r2SCAN run on MoZrSi (space group Pnma), (100) in-plane biaxial strain of +2% finished: d_max from Zr to its first coordination shell = 3.146 Å, out-of-plane strain normal to (100) = -1.621 %
r2SCAN run on ZrSrO3 (space group Cmcm), under an applied pressure of 2.5 GPa finished: d_max from Zr to its first coordination shell = 2.092 Å, volumetric strain = -1.495 %
r2SCAN run on C49 ZrSi2, under an applied pressure of 20 GPa finished: d_max from Zr to its first coordination shell = 2.846 Å, volumetric strain = -11.60 %
r2SCAN run on Co2Zr2HfSc2 (space group P1), +2% [100] uniaxial strain finished: d_max from Zr to its first coordination shell = 2.778 Å, mean ε_trans = -0.652 %